We ran G0W0@ωB97X-D3(BJ)//ωB97X-D3(BJ) on gaseous Y(EtCp)3 (name: tris(ethylcyclopentadienyl)yttrium) (remark: not checked against measurements) and found that its IE of occupied level 1, numbered from the top with degenerate levels merged is 7.0 eV, its IE of occupied level 2, numbered from the top with degenerate levels merged is 8.2 eV, its IE of occupied level 3, numbered from the top with degenerate levels merged is 8.7 eV, its IE of occupied level 4, numbered from the top with degenerate levels merged is 11.9 eV, its IE of occupied level 5, numbered from the top with degenerate levels merged is 12.1 eV and its IE of occupied level 6, numbered from the top with degenerate levels merged is 12.7 eV. When a bilayer of PtSSe (Se-Pt-S from the bottom) on ZrS2 midway between AbC AcB and AbC BaC stacking (sites lettered from the bottom, anions in capitals, strained to a common lattice) is calculated with optB86b-vdW (remark: not checked against measurements), the potential step (top vacuum minus bottom vacuum) is -661.0 mV. We ran ωB97M-V with measured sublimation enthalpies and rev-vdW-DF2's formation energy of the solid on the reaction Ti(N(CH3)2)3Cp(g) + SiCl4(g) + 8 H2(g) → TiSi(s) + 3 HCN(g) + 8 CH4(g) + 4 HCl(g) (remark: this method missed its lab check) and found that its ΔH_rxn(298 K) is 0.35 eV. When the protolytic elimination of HF from WO(OH)2F2 + H2O to form WO(OH)3F in the gas phase is calculated with ωB97X-D3(BJ), the ΔS‡ (298 K, 1 bar, singlet path, vs. separated reactants) is -168.4 J/(mol K) and the ΔZPE‡ (singlet, relative to separated reactants) is 3.0 kJ mol⁻¹. We ran HSE06 on r2SCAN+rVV10 geometries on 2H-WSe2 (space group P63/mmc) with Br replacing 2.08% of the Se atoms (6.7×10²⁰ cm⁻³) (bulk layered crystal, periodic array of neutral dopants, at the undoped r2SCAN+rVV10 lattice, no spin-orbit coupling) (remark: not checked against measurements; its carriers are neither clearly free nor bound) and found that its energy shift on doping of the lowest component of the split conduction band minimum is -0.172 eV, its spectral weight of the lowest level of the split conduction band edge is 43 %, its ΔE of the second-lowest split CBM level (doped minus undoped) is -0.022 eV, its unfolded spectral weight of the second-lowest component of the split conduction band minimum is 44 %, its doping-induced conduction band edge shift ΔEc for the third split level from the bottom is 0.054 eV and its spectral weight of the third-lowest level into which the conduction band edge splits is 8 %. We ran HSE06 on V_O in a-In-Sn-Zn-O (In:Sn:Zn = 4:1:1) (mean over 4 sites with 4 In around the O site) (remark: a learned potential made the glass; not checked against measurements) and found that its minimum one-hop energy barrier for vacancy migration, charge +2 is 0.51 eV. We ran r²SCAN on Sn4Ni3 (C2/m) (Ni3Sn4-type structure, axes b < c < a, β = 105°, in tension along [001], other stresses relaxed) and found that its dilatation at 11.2% applied strain in tension is 3.8 % and its dilatation at 12.5% applied strain in tension is 5.2 %. When a zinc cluster of 4 atoms on Ru(0001) precovered with a complete H layer in fcc threefold hollows (unreacted with the surface) is calculated with RPBE (remark: the same calculation in r2SCAN+rVV10 missed its lab check; a larger cell may hold a lower, longer shape), the energy of the heaped or upright form relative to the flat-lying form is 0.03 eV. We ran ωB97M-V//ωB97X-D3(BJ) on the gas-phase ion-pair formation e⁻ + Mg(OH)(acac) → Mg(acac)⁺ + OH⁻ + e⁻ (acac: acetylacetonato) (remark: not checked against measurements) and found that its 0 K thermochemical threshold energy is 9.09 eV. We ran HSE06-D3(BJ)//r2SCAN+rVV10 on the reaction N-H* + N-InMe2* → (N)2InMe* + CH4 (later ligand exchange; following N-H* + InMe3 → N-InMe2* + CH4; the grafted In is bonded to one N and two NH2 of the surface) on β-Si3N4(0001) terminated with 6.0 NH2 and 6.0 NH groups per nm² (1.50 nm² cell) and found that its lowest unoccupied energy level of the product slab with respect to vacuum, without any gaseous by-product is -0.87 eV. We ran rev-vdW-DF2 on SiHCl2 adsorbed on a silicon-terminated Mo3Si(110) slab precovered with 14.8 fluorine atoms per nm² (1.35 nm² cell) (remark: the surface itself rearranges; the layer rearranges into a higher form than its reference, and a lower one may exist; the layer has a lower arrangement that the search missed; may include a further rebuilding of the surface) and found that its shortest bond from adsorbate Si to surface Si is 2.35 Å, its shortest adsorbate-to-substrate Cl–Mo bond distance is 2.62 Å, its maximum Cl-Si bond length within the adsorbate is 2.18 Å and its d(Si–H) in the adsorbate is 1.48 Å. When substitutional B on the Ti site in amorphous TiSi (mean over sites) is calculated with PBEsol on r2SCAN geometries (remark: not checked against measurements; a learned potential made the glass; some hops differ from the host atom's; only 2 sites gave a value; sites were chosen for an easy hop of the host's atom), the binding energy to a neighboring Ti vacancy (positive = attractive) is 0.44 eV and the vacancy-assisted diffusion activation energy measured from the Ti self-diffusion value (difference of migration barriers, less the binding to the vacancy) is -0.25 eV. When a C atom (in C8H13Pt; bonded to 3 H and Pt; C-Pt 2.01 Å) of reacted Pt(MeCp)Me3 (split into C8H13Pt (on Ge and Si) and CH3 (on Si)) on clean Si0.5Ge0.5(100)-p(2×2) with buckled dimers (coverage 0.82 per nm²) is calculated with PBEsol ΔSCF on r2SCAN+rVV10 geometries (remark: its lab check passed, but had no case like this; one random arrangement of the alloy; other products may be lower; less sure, as electrons probably drifted into a level that the hole pulls down), the EB(C 1s) (adsorbate-free surface E_vac = 0, calibrated to one experimental line) is 289.34 eV. We ran r2SCAN on r2SCAN+rVV10 geometries on the reaction Si-Si + H2S → Si-SH + H-Si of one molecule with one Si-Si bond in amorphous Si40C44H60 (SiC:H, [H] = 42 at.%) (at the bond with the lowest transition state found) (remark: barely checked against measurements; the glass is a bond-switching model; probably about 0.2 eV too low, to judge by coupled cluster on molecules) and found that its activation energy Ea from the lowest-energy pre-reaction state at the bond is 1.20 eV. We ran PBE0-D3(BJ)//ωB97X-D3(BJ) on the gas-phase ion-pair formation e⁻ + Ru(NH2)(hfac)(CO)2 → Ru(hfac)(CO)2⁺ + NH2⁻ + e⁻ (hfac: hexafluoroacetylacetonato) (remark: not checked against measurements) and found that its 0 K thermochemical threshold energy is 10.03 eV. When a nearest-neighbor Y_Ca–Na_Ca pair in cubic CaF2 (charge 0, atom: Na with 8 F at 2.37 to 2.52 Å, part of the defect) is calculated with r²SCAN, the Na Bader charge q (ground state) is 0.91 e. We ran r²SCAN on a Ga atom (bonded to 4 O; 3.55 Å from the defect) at an O vacancy holding two H (charge +2; as one H on metal and a hydroxyl; the missing O was bonded to 2 In and 2 Ga; nearest metals Ga at 1.7 Å, In at 2.3 Å, In at 2.4 Å, Ga at 2.6 Å and In at 3.5 Å) in amorphous In-Ga-Zn oxide (In:Ga:Zn = 3:2:1) (remark: such values missed their lab check; a learned potential made the glass) and found that its ⁷¹Ga NMR quadrupolar coupling parameter C_Q is -33.7 MHz and its EFG asymmetry parameter η is 0.18. We ran PBEsol on HSE06 geometries on a nearest-neighbor Ta_Hf–C_O pair in monoclinic HfO2 (charge 0, spin 1/2, on the O site with 4 Hf at a mean 2.20 Å, about C1 symmetry, nucleus: O with 3 Hf at 2.13 to 2.29 Å and 1 Ta at 2.26 Å, 2.62 Å from the atom with the most spin) (remark: this charge is never the stable one) and found that its ¹⁷O hyperfine coupling (Axx + Ayy + Azz)/3 is -14.0 MHz, its axial component of the ¹⁷O hyperfine tensor, (A∥ − A_iso)/2 is -5.29 MHz, its electric quadrupole interaction constant eQV_zz/h of O-17 is -1.48 MHz and its net spin within the atom's Voronoi cell is 0.035 electrons. We ran r²SCAN on antimony interstitial migration in HfN (Fm-3m) and found that its Bader charge on Sb at the saddle point is -0.25 e, its local magnetic moment on Sb in the transition state is 0 μ_B, its relaxation volume at the saddle point is 39.1 Å^3, its nearest antimony-nitrogen distance at the transition state is 2.07 Å and its nearest antimony-hafnium distance at the transition state is 2.39 Å. We ran r²SCAN on an In atom (neighbours O at 2.07, 2.10 and 2.14 Å; nearest metal Zn at 3.24 Å; 1.65 Å from the defect) with the most spin in its sphere at an O vacancy with one H 3.3 Å away (charge 0; as H on metal; the missing O was bonded to 1 In, 1 Ga and 1 Zn; the metals nearest to the vacant site are In at 1.7 Å, Zn at 2.1 Å, In at 2.2 Å, Ga at 3.4 Å and In at 3.5 Å) in amorphous mixed oxide of indium, gallium and zinc in the atomic proportions 2:1:2 (remark: not checked against measurements; a learned potential made the glass; this method's Ga and In couplings were 30 to 70% too small in two measured radicals; the isotropic part lacks core polarization; this form is never the stable one in HSE06) and found that its Fermi contact term for ¹¹⁵In is 4055 MHz, its principal ¹¹⁵In hyperfine coupling constant of least magnitude is 3958 MHz, its intermediate-magnitude principal value of the ¹¹⁵In hyperfine tensor is 3963 MHz and its ¹¹⁵In hyperfine interaction along the principal axis of strongest coupling is 4243 MHz. We ran optB88-vdW on rev-vdW-DF2 geometries on an ordered monolayer of the thiol C6H5F9S (R-SH → RS* + H*, R = 1H,1H,2H,2H-perfluorohexyl, H* on a surface anion) on bare AlN(10-10) (remark: this kind of calculation missed its lab check) and found that its surface coverage that minimizes the energy per molecule (out of 2.16, 2.59 and 3.24) is 2.16 molecules/nm². We ran harmonic transition-state theory on optB88-vdW//rev-vdW-DF2 on Al(C2H5)2Br(ads) → Al(C2H5)Br(ads) + C2H5(ads) on Al-terminated ZrAl3-type ZrAl3(110) (remark: the same calculation in rev-vdW-DF2 missed its lab check on barriers; no saddle, as the path falls straight to the products) and found that its log10 of the rate constant of the forward reaction in s⁻¹ at 200 °C is 11.9, its log10 of the rate constant of the forward reaction in s⁻¹ at 300 °C is 11.9, its log10 of the rate constant of the forward reaction in s⁻¹ at 400 °C is 12.0, its common logarithm of the rate constant of the back reaction in s⁻¹ per site, at 300 °C and unit coverages is 10.3 and its log10 of the reaction probability per gas-surface collision at 300 °C is 0.0. We ran r2SCAN+rVV10 on rev-vdW-DF2 geometries on an ordered monolayer of the alkyne C6H10 (R-C≡CH → RCC* + ½ H2, R = butyl) on bare (111)-oriented iridium surface (4.49 molecules per nm², 2 per cell) (remark: not checked against measurements) and found that its bare-substrate work function is 5.64 eV. We ran rev-vdW-DF2 on c-CH(CH3)CH2CH2CH2CH2/Rh(100) and found that its ΔE_ZPE upon adsorption is -0.09 eV, its net charge of the adsorbed species by Bader analysis is 0.03 e, its work function change upon adsorption at one adsorbate per 1.16 nm² is -0.64 eV and its highest harmonic vibrational frequency of the adsorbate is 2997 cm^-1.